Calculated properties

According to scalar-relativistic r²SCAN, an isolated V⁰–Au⁰ atom pair (pair energy minus the sum of the isolated-atom energies, lowest state found) (remark: not checked against measurements) has an interatomic potential energy U(r) at r = 0.3 Å of 10107.9 eV, an interatomic potential energy U(r) at r = 0.35 Å of 6747.0 eV, an interatomic potential energy U(r) at r = 0.4 Å of 4605.2 eV, an interatomic potential energy U(r) at r = 0.45 Å of 3235.2 eV, an interatomic potential energy U(r) at r = 0.5 Å of 2339.6 eV and an interatomic potential energy U(r) at r = 0.6 Å of 1292.9 eV.
According to LC-ωPBE-D3(BJ)/SMD//B3LYP-D4, the GeH2(GeH3)-H + H2O2 reaction (Ge–H oxidation, aqueous, Ge cluster model) (extra explicit H2O: 3, etchant: 1 mol/L, mechanism: one-step oxidation) (remark: this method missed its lab check; B3LYP-D4 and ωB97M-V disagree, so the saddle may be misplaced; ωB97M-V's barriers for Ge and SiGe are far above those from measured etch rates) has an overall free-energy barrier ΔG‡ (25 °C, largest climb from the reactants or any earlier minimum) of 191.4 kJ mol⁻¹ and a log10 of the Eyring rate constant per bond (s⁻¹) at 25 °C and 1 M etchant of -20.7.
According to HSE06, interstitial O in amorphous In-Ga-Zn oxide (In:Ga:Zn = 5:1:6) (at a site where it rests at charge 0 as a peroxide ion, with O bonded to In at 2.24 Å, In at 2.31 Å, Zn at 2.42 Å, and O bonded to In at 2.20 Å, In at 2.31 Å, In at 2.35 Å, Fermi level at the conduction band minimum, against ½O2) (remark: a learned potential made the glass; not checked against measurements, and a related check on crystals missed; one site in one model) has an energy of formation for charge state 0 of 0.22 eV and an energy of formation for charge state -2 of -0.98 eV.
According to RPBE//rev-vdW-DF2, I atom transfer from adsorbed SiClI2 to the Si-terminated Mo3Si(110) surface, leaving SiClI* has an intrinsic activation energy of the surface step, from the adsorbed reactant of 0.21 eV.
At the CCSD(T)//ωB97X-D3(BJ) level, the gas-phase dissociative electron attachment e⁻ + AuBr3 → AuBr2 + Br⁻ (remark: not checked against measurements) shows a thermochemical threshold at 0 K of -2.33 eV.
According to harmonic transition-state theory on rev-vdW-DF2, the elementary step CHC* + O* → C2* + OH* on Ru(10-15) (remark: this method missed its lab check on barriers; a lower path, on which other bonds change too, may exist) has a 200 °C forward rate constant per site at unit coverages, log10(k/s⁻¹) of -8.5, a 300 °C forward rate constant per site at unit coverages, log10(k/s⁻¹) of -4.8, a 400 °C forward rate constant per site at unit coverages, log10(k/s⁻¹) of -2.1 and a log10 of the reverse rate coefficient in s⁻¹ per surface site at 300 °C, for unit coverages of the reacting species of -1.9.
According to r²SCAN+rVV10, HfO2:Te (Pca2₁, Te on 3.12% of cation sites) (mechanically free, single Hf31TeO64 SQS, monodomain, long axis as 1, polarization as 3, sign of P taken from the fluorite reference) (remark: not checked against measurements) has a piezoelectric coefficient d33 of -1.7 pm/V, a piezoelectric coefficient d31 of -2.8 pm/V, a piezoelectric coefficient d32 of -1.7 pm/V, a piezoelectric coefficient d15 of -2.4 pm/V, a piezoelectric coefficient d24 of 6.4 pm/V and a substrate-clamped piezoelectric response d33,f along c of -3.10 pm/V.
According to PBE0-D3(BJ), the gas-phase reaction SbH2Br → SbH + HBr has a magnitude of the imaginary frequency at the transition state of 280 cm-1, a breaking Sb-H bond length in the transition state of 2.048 Å, a breaking Sb-Br bond length in the transition state of 3.151 Å and a TS Br-H bond distance (bond being made) of 1.571 Å.
According to PBEsol with a finer k-mesh on r²SCAN+rVV10 geometries, the Al(111)/w-GaN(0001)/Al(111) capacitor in short circuit (8 cation planes thick, fcc Al strained to fit the film, single domain) (remark: the same calculation in HSE06 missed its lab check; an electrode reconstructed; an interface reacted; sensitive to the k-mesh; in GaN, electron barriers came out too high and hole barriers too low) has an electron SBH at the interface on the tail side of the polarization vector of 0.56 eV, an electron injection barrier at the electrode to which the polarization points of 0.57 eV, a Φp (P pointing away from the interface) of 1.36 eV and a p-type Schottky barrier with polarisation pointing towards the interface of 1.35 eV.
According to HSE06, P on Si's site next to a vacancy of Si in 4H-SiC (P63mc) (4H polytype, charge 0, spin 3/2, on the hexagonal site of Si and the quasi-cubic site of Si, about Cs symmetry, nucleus: C with 1 P at 1.75 Å and 2 Si at 1.86 Å, 3.4 Å from the atom with the most spin) has a principal ¹³C hyperfine coupling constant of smallest magnitude of 30.0 MHz, a ¹³C hyperfine principal value A2 (intermediate in magnitude) of 30.5 MHz, a largest-magnitude principal value of the ¹³C hyperfine tensor of 66.0 MHz and a core polarisation term of the ¹³C isotropic HFCC of -13.6 MHz.
According to PBE0-D3(BJ)/SMD//B3LYP-D4 with 12 explicit outer waters, the aqueous equilibrium C6H16NO3⁺ ⇌ C6H15NO3 + H⁺ (ligand, in any protonation state: triethanolamine) (remark: the method's mean absolute error on like measurements is 1.6 log units) has an acid ionization constant (pK_a) at 25 °C of 8.9.
According to PBE0-D3(BJ)//ωB97X-D3(BJ), the gas-phase dissociative electron attachment e⁻ + HfCp2(OMe) → HfCp2⁻ + OCH3 (remark: not checked against measurements) has a thermochemical threshold at 0 K of 4.52 eV.
According to ωB97M-V//PBE0-D3(BJ), the gas-phase reaction IrI3 + SiH4 → IrHI2 + SiH3I (remark: not checked against measurements; a ground state's spin is unsure) has a heat of reaction at 298 K (ΔH, negative if exothermic) of -44.4 kJ mol⁻¹, a reaction free energy at 298 K and 1 bar of -50 kJ mol⁻¹, a reaction free energy at 500 K and 1 bar of -55 kJ mol⁻¹ and a reaction free energy at 700 K and 1 bar of -60 kJ mol⁻¹.
According to RPBE, N solute at the Rh(111)∥bcc-Ta(110) CSL interface (areal solute density 1/0.75 nm⁻², commensurate 6:5 surface cells, θ = 19.5°, ε(Ta) = -0.4%, -2.4%) (remark: the same calculation in r2SCAN missed its lab check; an idealized interface, with no sites tried inside the Ta; the conductor would break within itself first) has a Rice-Wang change in work of separation per solute atom, solute on the Rh fracture surface (negative if embrittling) of 1.13 eV.
At the r²SCAN level, interstitial Sb in amorphous Ta36Si14N50 (inserted into the largest voids, then relaxed, average over sites) (remark: not checked against measurements; a learned potential made the glass; the glass settled further at some sites) shows a solution energy relative to bulk Sb of 2.29 eV.
According to RPBE ΔSCF on r²SCAN+rVV10 geometries, an F atom (in F3Si; bonded to Si, and to W of the surface; one of 2 alike) of reacted SiF4 (split into F3Si (on W) and F (on W)) on bare W(110) (coverage 0.88 per nm²) (remark: its lab check passed, but had no case like this; other products may be lower) has a BE(F 1s) relative to the Fermi edge with single-line experimental calibration of 685.71 eV.
At the r²SCAN+rVV10 level, wurtzite-type AlN with chromium substituted on 16.7% of the cation sites (zero stress, single Al40Cr8N48 SQS, homogeneous polarization switching via the nonpolar h-BN-like phase) (remark: not checked against measurements; an electronic state is unsure) shows a ferroelectric switching barrier of 113.5 meV per formula unit, an energy of the switched state referenced to the as-built state, dopants staying on the same sites of 3.0 meV per formula unit and a ferroelectric polarization Ps along c, half of the total reversal 2P_s of 126.3 μC/cm².
At the r²SCAN+rVV10 level, an N atom (in C5H16NSi2; bonded to H and 2 Si, and to Ru of the surface) of reacted SiMe3(NHSiMe3) (split into C5H16NSi2 (on Ru) and CH3 (on Ru)) on bare RuAl(110) (coverage 1.00 per nm²) (remark: other products may be lower) shows a d_N-H of 1.02 Å, a shortest N–Si bond length of 1.78 Å, a maximum N–Si bond length of 1.82 Å, a distance from adsorbate N to the bonded surface Ru atom of 2.22 Å and a z coordinate relative to the highest non-hydrogen atom of the slab without adsorbate of 2.4 Å.
At the DD-r²SCAN level, the Au interstitial (Au_i) in alpha-quartz SiO2 (net magnetization 1 μB (q = +2), 0 μB (q = +1)) shows a (2+/1+) defect level above the top of the valence band of 2.19 eV and a (2+/1+) defect level below the bottom of the conduction band of 8.39 eV.
According to PBE0-D3(BJ)//ωB97X-D3(BJ), gaseous ZrCl2(OH)2 (name: dichlorodihydroxozirconium) (remark: not checked against measurements) has a vertical ionization energy of 10.92 eV, an IP_ad of 10.35 eV, an electron affinity E(optimized neutral) − E(optimized anion) of 0.49 eV and a vertical photodetachment energy of the anion of 1.67 eV.
At the r²SCAN level, Er-doped m-HfO2 (P21/c), 12.5 cat% Er, with 3.12% compensating O vacancies (unstressed, disorder represented by a single Hf28Er4O62 quasirandom cell) (remark: not checked against measurements) shows a smallest of the three pseudocubic lattice parameters of 5.159 Å, an intermediate pseudocubic lattice parameter of 5.200 Å and a length of the longest pseudocubic cell edge of 5.320 Å.
At the HISS level, H at an interstitial site in amorphous In-Ga oxide (In:Ga = 1:1 at. ratio) (EF at the CBM, referenced to ½H2) (remark: a learned potential made the glass; not checked against measurements) shows a std. dev. over samples of E_f at the most stable site, charge +1 of 0.15 eV and a standard deviation of the per-sample minimum formation energy over sites for q = -1 (non-hydride configurations excluded at q = -1) of 0.16 eV.
According to r²SCAN, the (01-12) surface of AlN (P63mc) (structure: wurtzite, slab: 18.3 Å, cut: stepped, surface cell: 6.21 × 7.96 Å, cell angle: 67°, site: N on one of the two faces, depth below the outermost atom: 1.38 Å) (remark: may depend on the slab's thickness) has a Bader charge of -2.40 e and a closest N-Al contact of 1.903 Å.
According to r²SCAN+rVV10, threefold-coordinated Si atom bonded to two Si and one O, close to the HfSiO4/Si(001) interface (0.6 Å into the Si from interface 2, the lower (001) face of Si against HfSiO4, total charge 0, reaction: Si• + HF → Si-F + H) (remark: one path at one site in one model; the released atom ends up bonded, not free; not checked against measurements) has a relative energy of the initial state (zero: separated neutral dangling bond and HF gas molecule) of -0.51 eV, an EFS relative to neutral DB + HF(g) of -1.20 eV and a reaction energy from isolated reactants to isolated products of -0.17 eV.